Simulation summary

| formula | symmetry | system | functional | remark | result |
|---|---|---|---|---|---|
| gas-phase ion-pair formation e⁻ + Sn(OH)(iPr-amd) → Sn(iPr-amd)⁺ + OH⁻ + e⁻ | - | iPr-amd: N,N'-diisopropylacetamidinato | ωB97M-V//ωB97X-D3(BJ) | not checked against measurements | thermochemical reaction threshold ΔE(0 K) 7.71 eV |
| (110) surface of RuAl with 6.0 terrace Cl per nm² | - | etch step *RuCl3 + *Cl → RuCl4(g) (the Ru is an adatom, and takes Cl from the terrace), surface area of 1.00 nm² per cell | r2SCAN+rVV10 | r2SCAN+rVV10's magnetism here may be an artefact; the saddle may be that of another motion | Ru-Cl separation at the saddle point (bond formed in the reaction) 3.29 Å; Ru–Cl distance at the saddle point, shorter of two bonds broken by the reaction 2.66 Å; Ru-Cl distance at the transition state, a bond that the reaction breaks, longer of two 2.66 Å; r(Al-Cl) at the TS, bond broken 2.55 Å; ν_imag of the transition state (lower bound) 78 1/cm |
| hydroxylated m-ZrO2(001) at a bridging OH coverage of 7.5 nm⁻² | - | O atom (in C5H7O2; bonded to C, and to Zr of the surface) of reacted acetylacetone (enol) (split into C5H7O2 (on Zr) and H (on O)), surface coverage 0.93 nm⁻² | PBEsol ΔSCF on r2SCAN+rVV10 geometries | its lab check passed, but had no case like this; other products may be lower | O 1s BE (vs. E_vac of the adsorbate-free surface, one-point calibration to experiment) 536.32 eV; XPS chemical shift of O 1s from the substrate component 1.19 eV |
| β-Si3N4(0001) functionalized with 6.0 NH2 and 6.0 NH per square nanometer | - | reaction N-GaEt2* + NH3 + NH3 → N-GaEt(NH2)* + C2H6 + NH3 (co-reactant's ligand exchange; following N-H* + GaEt3 → N-GaEt2* + C2H6; the grafted Ga is bonded to one N and one NH2 of the surface), in-plane supercell area of 1.50 nm² | transition-state theory on r2SCAN+rVV10 | this method missed its lab check on barriers | log10(kf/s⁻¹) at 100 °C starting from the adsorbed pre-reaction complex -11.4; log10(kf/s⁻¹) at 200 °C starting from the adsorbed pre-reaction complex -6.7; log10(kf/s⁻¹) at 300 °C starting from the adsorbed pre-reaction complex -3.7; log10(kf/s⁻¹) at 400 °C starting from the adsorbed pre-reaction complex -1.6 |
| wurtzite beryllium oxide | P6_3mc, no. 186 | Ti_Be-V_Be complex, in the lowest-energy configuration along its migration path | DFT (PBEsol) | a rival form or path lies close; not checked against measurements | lowest eigenvalue of the elastic dipole tensor in charge state 0 (positive for lattice expansion) 3.2 eV; second-largest principal component of the elastic dipole tensor for charge state 0 (positive if the defect expands the lattice) 12.6 eV; P1 in the 0 charge state (elastic dipole principal values ordered P1 ≥ P2 ≥ P3, positive for dilatation of the crystal) 17.1 eV |
| the gas-phase dissociation W(CO)4(thf)⁻ → W(CO)4⁻ + THF | - | thf: tetrahydrofuran | ωB97M-V//ωB97X-D3(BJ) | not checked against measurements | fragmentation energy at 0 K 0.69 eV |
| 4H-SiC | P63mc | Be on Si's site next to P on C's site, 4H polytype, charge 0, spin 1/2, on the hexagonal site of Si and the quasi-cubic site of C, about C1 symmetry, nucleus: Be with 3 C at 1.81 to 1.85 Å and 1 P at 2.12 Å, part of the defect, 2.12 Å from the atom with the most spin | r2SCAN on HSE06 geometries | - | isotropic part of the beryllium-9 hyperfine coupling tensor -4.47 MHz; ⁹Be anisotropic hyperfine parameter b (A∥ = a + 2b) -0.79 MHz; beryllium-9 nuclear quadrupole coupling constant (NQCC) 1.28 MHz; Voronoi atomic spin population ρ 0.049 electrons |
| intermediate of the gas-phase addition MoO2(acac)2 + NH3 → Mo(NH2O)(acac)2(OH) | - | singlet, whose only reacting bonds are the old H-N and the new N-O; acac: acetylacetonate | ωB97X-D3(BJ) | - | H–N distance (bond broken in the reaction) 1.03 Å; MBO(H–N) for the bond broken during the reaction 0.94; separation of the hydrogen and oxygen atoms between which the reaction forms a bond 3.59 Å; Mayer bond order of the H–O bond formed in the reaction 0.00; separation of the nitrogen and oxygen atoms between which the reaction forms a bond 1.39 Å; Mayer bond order of the N–O bond formed in the reaction 1.06 |
| ligand redistribution IrCl3(g) + SiH(CH3)3(g) → IrHCl2(g) + SiCl(CH3)3(g) | - | - | transition-state theory with Eckart tunneling on ωB97M-V//ωB97X-D3(BJ) | not checked against measurements; in ωB97M-V at 300 °C it's limited by collisions, so only an upper bound; overstated, as the saddle lies below the reactants; strong spin-orbit coupling is left out | log10 of the high-pressure-limit rate constant (cm³ molecule⁻¹ s⁻¹) at 100 °C -9.5; log10 of the high-pressure-limit rate constant (cm³ molecule⁻¹ s⁻¹) at 200 °C -9.5; log10 of the high-pressure-limit rate constant (cm³ molecule⁻¹ s⁻¹) at 300 °C -9.5; log10 of the high-pressure-limit rate constant (cm³ molecule⁻¹ s⁻¹) at 400 °C -9.4 |
| ordered Hf0.5Zr0.5O2 | Pc, no. 7 | Ga_Hf-La_Zr complex, polar orthorhombic phase, Hf and Zr in alternate (001) planes, charge -1, spin 1/2, about C1 symmetry, nucleus: O with 2 Zr at 2.04 to 2.17 Å and 1 Hf at 2.13 Å, 2.58 Å from the atom with the most spin | PBEsol on HSE06 geometries | this charge is never the stable one | ¹⁷O hyperfine coupling (Axx + Ayy + Azz)/3 -5.59 MHz; anisotropic part b of the ¹⁷O hyperfine interaction (A∥ = a_iso + 2b) -10.0 MHz; nuclear quadrupole coupling constant of ¹⁷O 0.60 MHz; Voronoi atomic spin population ρ 0.064 electrons |
| gaseous IrCp(OH2) | - | name: aqua(cyclopentadienyl)iridium | binary-encounter-Bethe (BEB) theory on G0W0 levels//ωB97X-D3(BJ) | not checked against measurements; a ground state's spin is unsure | total electron-impact ionization cross section at the peak 25.6 Å²; electron energy at which the ionization cross section peaks 66 eV |
| interstitial H near the monoclinic ZrO2(001)/amorphous SiO2 interface | - | 0.7 Å from interface 1 on the amorphous SiO2 side, Fermi level at the monoclinic ZrO2 VBM, H2 molecules as reference, 1 O neighbours (q = +1), 1 Si neighbours (q = -1) | HSE06 hybrid DFT | one site in one model; not checked against measurements | defect formation energy in charge state 0 2.41 eV; defect formation energy in charge state -1 4.59 eV |
| TiCl4(ads) → TiCl3(ads) + Cl(ads) on TiSi2(111) (C54 phase, Si termination, I precoverage 5.9 nm⁻²) | - | in-plane cell area 1.36 nm² | harmonic transition-state theory on rev-vdW-DF2 | this method missed its lab check on clean surfaces' barriers; the layer has a lower arrangement that the search missed; any barrier to entering the layer is left out; only an estimate, as no saddle converged; may be too fast, as any rise to the separated fragments isn't counted | log10 of the reactive sticking probability at 300 °C, assuming no blocking by the layer -5.4 |
| beta-gallium oxide | - | Hf_Ga-Li_Ga complex, charge 0, spin 1/2, on the Ga site with 6 O at a mean 2.00 Å and the Ga site with 6 O at a mean 2.00 Å, about C1 symmetry, nucleus: O with 2 Ga at 1.80 to 1.81 Å and 1 Li at 1.98 Å, 2.91 Å from the atom with the most spin | r2SCAN on HSE06 geometries | in a test radical the isotropic part was over 25% off the all-electron value | ¹⁷O hyperfine coupling (Axx + Ayy + Azz)/3 -13.6 MHz; anisotropic part b of the ¹⁷O hyperfine interaction (A∥ = a_iso + 2b) -12.3 MHz |
| α-cristobalite SiO2(101) with a single-silanol density of 4.9 nm⁻² | - | band of the O-C stretch of CH2 bonded to C and O (mixed with the C-C stretch of CH3 bonded to C; one mode per cell) at the reacting site after the step O-H* + SiMe3(OEt) → O-SiMe2(OEt)* + CH4, in-plane cell area of 1.6 nm² | r2SCAN+rVV10 | not checked against measurements; the product may have lower forms | infrared intensity per cell for polarization perpendicular to the surface 59 km/mol |
| a-InGaO (In:Ga = 3:1) | - | O atom (bonded to 3 In and 1 Ga; 3.19 Å from the defect) at an O vacancy (charge 0; the missing O was bonded to 4 In; nearest metals In at 1.8 Å, In at 2.0 Å, In at 2.4 Å, In at 2.6 Å and In at 3.3 Å) | HSE06 on r2SCAN geometries | such values missed their lab check; a learned potential made the glass; it may ionize in a larger cell | ¹⁷O NMR quadrupolar coupling parameter C_Q -1.40 MHz |